At the MGGAC level, an intermetallic Mn2NiAl3(101) slab (P4/mmm, tetragonal) (8.0 Å film) shows a density of states within about 0.2 eV of the Fermi level of 0.499 states/eV per atom, a spin polarisation near the Fermi level of -8.84 % and a largest spin moment on one atom of 4.009 μB.
According to r2SCAN+rVV10, an intermetallic Co2Al3(10-11) slab (R-3m, rhombohedral) (4.7 Å film) has a density of states within about 0.2 eV of the Fermi level of 0.388 states/eV per atom and a largest spin moment on one atom of 1.863 μB.
At the DFT-HSE06 level, the copper tin antimonide CuSnSb2 (I-42d, tetragonal) shows a density of states within about 0.2 eV of the Fermi level of 0.466 states/eV per atom.
According to DFT-PBEsol, intermetallic Sc4FeRh3 (I4/mmm, tetragonal) has a density of states within about 0.2 eV of the Fermi level of 0.373 states/eV per atom, a shear modulus (Hill average) of 67.23 GPa, a Young's modulus (Hill average) of 175.3 GPa, an elastic constant C11 of 234.5 GPa, an elastic constant C12 of 116.7 GPa and an elastic constant C13 of 93.37 GPa.
At the DFT-PBEsol level, an intermetallic Ba2Zn2Al(010) slab (C2/m, monoclinic) (4.9 Å film) shows a density of states within about 0.2 eV of the Fermi level of 0.838 states/eV per atom.
According to HSEsol, the (101) surface of Ta2VMo3 (P4/mmm) (6.0 Å film) has a density of states within about 0.2 eV of the Fermi level of 0.723 states/eV per atom.
According to vdW-DF-cx, an intermetallic Y3NiIn5(10-10) slab (P-62m, hexagonal) (6.4 Å film) (remark: doubtful) has a density of states within about 0.2 eV of the Fermi level of 0.949 states/eV per atom.
According to DFT-PBEsol, an intermetallic ZrRhGa(10-10) slab (P-62m, hexagonal) (12.5 Å film) has a density of states within about 0.2 eV of the Fermi level of 0.662 states/eV per atom.
At the DFT-r2SCAN level, the (100) surface of Ta2Pt (I4/mcm) (12.7 Å film) shows a density of states within about 0.2 eV of the Fermi level of 0.912 states/eV per atom.
According to DFT (LDA), an intermetallic VSn2(0001) slab (P6422, hexagonal) (12.1 Å film) has a density of states within about 0.2 eV of the Fermi level of 1.085 states/eV per atom, a spin polarisation near the Fermi level of 12.47 % and a largest spin moment on one atom of 1.848 μB.
According to HSE12s, an intermetallic VCr8(110) slab (I4/mmm, tetragonal) (12.0 Å film) has a density of states within about 0.2 eV of the Fermi level of 0.574 states/eV per atom.
According to DFT-PBEsol, the (100) surface of BaAu2GaGe (P4/nmm) (9.2 Å film) has a density of states within about 0.2 eV of the Fermi level of 0.554 states/eV per atom.
According to DFT-HSE06, an intermetallic IrAl2(10-10) slab (P-62m, hexagonal) (18.4 Å film) has a density of states within about 0.2 eV of the Fermi level of 0.266 states/eV per atom.
At the HLE17 level, the (110) surface of WMo2Cr (P4mm) (4.3 Å film) shows a density of states within about 0.2 eV of the Fermi level of 1.147 states/eV per atom.
At the DFT (LDA) level, an ordered Zr0.75Ti0.25As(11-20) slab (P3m1, trigonal) (7.5 Å film) shows a density of states within about 0.2 eV of the Fermi level of 0.686 states/eV per atom.
According to r2SCAN+SOC, a B19 IrW(110) slab (5.9 Å film) has a density of states within about 0.2 eV of the Fermi level of 0.829 states/eV per atom.
At the DFT-PBEsol level, a CuGePS(11-20) slab (R3m, rhombohedral) (5.6 Å film) shows a density of states within about 0.2 eV of the Fermi level of 0.390 states/eV per atom.
According to TM, a (110)-oriented film of intermetallic HfCu2In (about 9 Å thick, with Au for the outermost Cu) has a density of states within about 0.2 eV of the Fermi level of 0.580 states/eV per atom.
At the optB88-vdW level, an intermetallic TaCu2Al(110) slab (P4/mmm, tetragonal) (8.1 Å film) (remark: doubtful) shows a density of states within about 0.2 eV of the Fermi level of 0.580 states/eV per atom.
According to DFT (LDA), the (001) surface of MnSi2 (I4/mmm) (11.0 Å film) has a density of states within about 0.2 eV of the Fermi level of 0.651 states/eV per atom, a spin polarisation near the Fermi level of 29.01 %, a largest spin moment on one atom of 0.819 μB, a magnetocrystalline anisotropy (positive for an easy axis) of 0.003 meV/atom, a magnetocrystalline anisotropy per area of the film (positive for an easy axis) of 0.042 mJ/m² and an orbital moment of the most magnetic element of 0.003 μB.
According to DFT-HSE06, an intermetallic La6Ag5Al(100) slab (Cmmm, orthorhombic) (7.9 Å film) has a density of states within about 0.2 eV of the Fermi level of 0.814 states/eV per atom.
According to HSEsol, an intermetallic La5Cu4Zn(110) slab (P4/mmm, tetragonal) (7.6 Å film) has a density of states within about 0.2 eV of the Fermi level of 0.810 states/eV per atom.
According to r2SCAN+SOC, an ordered Hf0.5Zr0.5Ge(110) slab (Pmc21, orthorhombic) (9.4 Å film) has a density of states within about 0.2 eV of the Fermi level of 0.546 states/eV per atom.
According to DFT-r2SCAN, a (001) film of Pd8Al (about 8 Å thick, with Ga for the outermost Al) has a density of states within about 0.2 eV of the Fermi level of 1.159 states/eV per atom.